## surface dissociation step Hf(NH2)I2* + * → Hf(NH2)I* + I* on Hf/N-terminated HfN(100)
r2SCAN+rVV10//rev-vdW-DF2 results
remark: the same calculation in rev-vdW-DF2 missed its lab check
ETS − EIS, with the adsorbed reactant as initial state: 0.10 eV

## the reaction BHCl* → BCl* + H* on Ir(111)
r2SCAN+rVV10//rev-vdW-DF2 results
remark: the same calculation in rev-vdW-DF2 missed its lab check; the saddle is mainly another motion than the bond's breaking
ETS − EIS, with the adsorbed reactant as initial state: 0.11 eV

## the reaction AlBr2* → AlBr* + Br* on Al-terminated Al3Ti(110)
RPBE//rev-vdW-DF2 results
ETS − EIS, with the adsorbed reactant as initial state: 0.30 eV

## the reaction CH2CCHCCH* → CHCCHCCH* + H* on Al/Ir-terminated IrAl(110)
optB88-vdW//rev-vdW-DF2 results
remark: the same calculation in rev-vdW-DF2 missed its lab check
ETS − EIS, with the adsorbed reactant as initial state: 0.67 eV
transition-state energy referenced to the vapour-phase reactant: -2.72 eV

## SiH3Cl* → SiH2Cl* + H* on W(110)
RPBE//rev-vdW-DF2 results
remark: it probably has a faster way to split
ETS − EIS, with the adsorbed reactant as initial state: 0.02 eV
transition-state energy referenced to the vapour-phase reactant: -2.05 eV

## the reaction Ta(NH3)F5* → Ta(NH2)F5* + H* on N-terminated ε-TaN(10-11)
RPBE//rev-vdW-DF2 results
remark: the barrier may be far too high, as the path may not begin at the reactant's lowest pose
ETS − EIS, with the adsorbed reactant as initial state: 1.89 eV

## CH3C(CH3)O* → CH3C(CH2)O* + H* on Mo(110)
r2SCAN+rVV10//rev-vdW-DF2 results
remark: the same calculation in rev-vdW-DF2 missed its lab check
ETS − EIS, with the adsorbed reactant as initial state: 0.42 eV
transition-state energy referenced to the vapour-phase reactant: -1.73 eV

## the reaction CH3NHCH2* → CH3NHCH* + H* on Si-terminated MnP-type RhSi(011) (axes b < a < c)
optB88-vdW//rev-vdW-DF2 results
remark: the same calculation in rev-vdW-DF2 missed its lab check
ETS − EIS, with the adsorbed reactant as initial state: 0.77 eV